Calculations on tetragonal Sc5Ag4Ga (space group P4/mmm, No. 123) with DFT-r2SCAN yield an average volume of scandium atoms by Bader partitioning of 12.1 Å³, an average volume of silver atoms by Bader partitioning of 27.5 Å³ and an average volume of gallium atoms by Bader partitioning of 26.2 Å³.
With r²SCAN+rVV10, we obtain for rhombohedral SmHCl2 (space group R3m, No. 160) an in-plane (ab) hole effective mass of 1.9 m_0 and a m*h,∥c of 1.4 m_0.
Calculations on tetragonal Ca2AuIn (space group P4/mmm, No. 123) with DFT-r2SCAN yield a g(EF) of 0.57 per eV per atom.
Calculations on tetragonal Rb2TlSbO4 (space group I-4, No. 82) with DFT-HSE06 yield a calculated band-gap energy of 3.7 eV.
Calculations on tetragonal TiVN2 (space group P4/mmm, No. 123) with DFT-r2SCAN yield a magnitude of the V quadrupole coupling constant of 0.843 MHz and a max. NQR freq. (V) of 0.162 MHz.
Calculations on monoclinic Rb4CuAgAs2 (space group C2/m, No. 12) with r²SCAN+rVV10 yield an electron DOS effective mass of 0.60 m_0, a Nc at room temperature of 1.2e+19 per cm³, a CB1–CB2 separation of 0.03 eV, a hole effective mass mh* of 3.8 m_0, a density-of-states mass md* for holes of 3.8 m_0 and a NV (300 K) of 1.8e+20 per cm³.
With r²SCAN + SOC, we obtain for Hf5FeZn4 (space group P4/mmm) a magnetocrystalline anisotropy constant of 0.76 MJ/m³ and a magnetic anisotropy energy (MAE) of 0.82 meV per magnetic atom.
Calculations on triclinic IBrCl2 (space group P-1, No. 2) with r²SCAN+rVV10 shifted to the HSE06 gap yield a calculated optical absorption onset relative to Eg of 0.45 eV, a direct absorption onset at α = 10 μm⁻¹ of 3.50 eV, a direct absorption coefficient at 589 nm of 0.00 per μm and an ideal solar cell efficiency η (thickness L = 0.5 μm, direct absorption) of 7.1 %.
Calculations on Ba2Cu3ScO6 (space group P4/mmm) with r²SCAN+U yield an average partial charge on barium by Bader partitioning of 1.53 e, an average partial charge on copper by Bader partitioning of 0.87 e, an average partial charge on scandium by Bader partitioning of 2.12 e and an average partial charge on oxygen by Bader partitioning of -1.30 e.
Calculations on monoclinic Tl2SnTeSe (space group P21/m, No. 11) with r²SCAN+rVV10 yield a Te 5s orbital occupancy per atom of 1.8, a centroid of the occupied Te 5s PDOS (EF = 0) of -11.81 eV, a Te 5p orbital occupancy per atom of 4.3, a centroid of the occupied Te 5p PDOS (EF = 0) of -3.14 eV, a Se 4p orbital occupancy per atom of 4.5 and a centroid of the occupied Se 4p PDOS (EF = 0) of -3.38 eV.
Calculations on C14H17NO6S (space group P-1) with r²SCAN+rVV10 yield a calculated smallest direct gap of 2.74 eV.
With r²SCAN+rVV10 shifted to the HSE06 gap, we obtain for RbLaHgS3 (space group Cmcm) a refractive index for 589 nm light polarised parallel to the a-axis of 2.42, a refractive index nb at 589 nm of 2.30 and an index of refraction along c at a wavelength of 589 nm of 2.48.
Calculations on triclinic Ni2CoMn3(PO4)6 (space group P1, No. 1) with r²SCAN+U yield a net magnetic moment μ of 0.0 Bohr magnetons per atom.
Calculations on cubic Au2AgSn (space group Fm-3m, No. 225) with DFT-r2SCAN yield an E_form of 0.0 eV/atom.
With DFT-r2SCAN, we obtain for tetragonal Mo5Ge3 (space group I4/mcm, No. 140) a real part of the dielectric function at 633 nm of 4.7 and an imaginary part of the dielectric function at 633 nm of 26.
Calculations on orthorhombic CH3Cl (space group Cmc21, No. 36) with r²SCAN+rVV10 yield a pressure derivative of the band gap of 37.8 meV/GPa, a calculated ∂Eg/∂(ln V) of -0.39 eV, a calculated slope of the minimum direct gap vs. ln(V/V0) of -0.75 eV and a B of 10.3 GPa.
Calculations on monoclinic CsK2AlO3 (space group C2/m, No. 12) with DFT-r2SCAN yield an average partial charge on cesium by Bader partitioning of 0.80 e, an average partial charge on potassium by Bader partitioning of 0.81 e, an average partial charge on aluminum by Bader partitioning of 2.52 e and an average partial charge on oxygen by Bader partitioning of -1.65 e.
With DFT-r2SCAN, we obtain for hexagonal Hf3Zr3CuSb2 (space group P-62m, No. 189) a plasma frequency ωp of 2.96 eV, an RMS Fermi velocity of 3.36 ×10⁵ m/s, a bulk resistivity × electron mean free path of 19.3 ×10⁻¹⁶ Ω m², a smallest intraband plasma frequency of 1.48 eV, a plasma frequency along the direction where it is highest of 4.68 eV and a resistivity–mean free path product along the best axis of 7.88 ×10⁻¹⁶ Ω m².
With r²SCAN+U, we obtain for tetragonal Ba2CaCeGd2Cu2Ti2O14 (space group P4mm, No. 99) an average partial charge on oxygen by Bader partitioning of -1.31 e.
Calculations on monoclinic Sn2SeS (space group P21/m, No. 11) with DFT-HSE06 yield a calculated smallest direct gap of 1.42 eV, a calculated Eg (with SOC) of 0.93 eV and a calculated Eg^dir (with SOC) of 1.40 eV.
Calculations on Ba2Sr4As3O2 (space group I4/mmm) with r²SCAN+rVV10 yield an ε2 at 0.5 eV excluding the intraband (Drude) term of 14, an ε2 at 0.75 eV excluding the intraband (Drude) term of 4.0, an ε2 at 1 eV excluding the intraband (Drude) term of 5.1, an ε2 at 1.25 eV excluding the intraband (Drude) term of 3.4, an ε2 at 1.5 eV excluding the intraband (Drude) term of 0.24 and an ε2 at 2 eV excluding the intraband (Drude) term of 1.1.
With DFT-r2SCAN, we obtain for johachidolite CaAlB3O7 a hole effective mass along [100] of 1.2 m_0, a m*h,∥c of 4.8 m_0 and a mh* (∥ b) of 10 m_0.
Calculations on CoHfF6 (space group C2/m) with r²SCAN+U+rVV10 yield a cell volume per atom of 13 Å³ per atom.
With r²SCAN + SOC, we obtain for C10H10Br4Cl2N2O2U (space group P-1) a hole-band spin splitting of 0.00 meV, a coefficient α of the SOC-induced valence-band spin splitting of 0.00 eV Å, a SOC-induced conduction-band spin splitting of 0.00 meV and a conduction-band spin-splitting coefficient α of 0.00 eV Å.
Calculations on tetragonal SrPtSnSi2 (space group I4mm, No. 107) with DFT-r2SCAN yield a g(EF) of 0.33 per eV per atom.
Calculations on matlockite-type SrBrF with DFT-r2SCAN yield a me* of 0.52 m_0.
Calculations on hexagonal BaGeSi3O9 (space group P-6c2, No. 188) with r²SCAN shifted to the HSE06 gap yield a direct absorption onset at α = 1 μm⁻¹ of 7.36 eV, a calculated optical absorption onset relative to Eg of 1.36 eV, a direct absorption onset at α = 10 μm⁻¹ of 7.90 eV, a direct absorption coefficient at 589 nm of 0.00 per μm and an ideal solar cell efficiency η (thickness L = 0.5 μm, direct absorption) of 0.0 %.
With DFT-r2SCAN, we obtain for orthorhombic SrZn6 (space group Pnma, No. 62) a principal EFG component Vzz at the Sr site of -1.25 ×10²¹ V/m², an asymmetry parameter of the electric field gradient at Sr of 0.61, a magnitude of the Sr quadrupole coupling constant of 9.25 MHz and a max. NQR freq. (Sr) of 1.49 MHz.
Calculations on monoclinic SrCu2Bi2 (space group P21/m, No. 11) with r²SCAN+rVV10 yield a Cu 3d orbital occupancy per atom of 9.8, a centroid of the occupied Cu 3d PDOS (EF = 0) of -3.03 eV, a Bi 6s orbital occupancy per atom of 1.8, a centroid of the occupied Bi 6s PDOS (EF = 0) of -11.18 eV, a Bi 6p orbital occupancy per atom of 4.0 and a centroid of the occupied Bi 6p PDOS (EF = 0) of -3.01 eV.
With DFT-r2SCAN, we obtain for NdRu2B2 (space group Fddd) a CIELAB lightness L* of 77, a CIE 1976 a* coordinate of 2, a CIELAB b* of 4 and a colour coordinate C* (CIELAB) of 4.
With DFT-r2SCAN, we obtain for orthorhombic Ti5Ga2As2 (space group Cmce, No. 64) a plasma frequency ωp of 2.04 eV, an RMS Fermi velocity of 2.11 ×10⁵ m/s, a bulk resistivity × electron mean free path of 26.5 ×10⁻¹⁶ Ω m², a smallest intraband plasma frequency of 1.68 eV, a plasma frequency along the direction where it is highest of 2.44 eV and a resistivity–mean free path product along the best axis of 19.3 ×10⁻¹⁶ Ω m².
Calculations on orthorhombic Pt6CuZn5 (space group Immm, No. 71) with DFT-r2SCAN yield a g(EF) of 0.23 per eV per atom.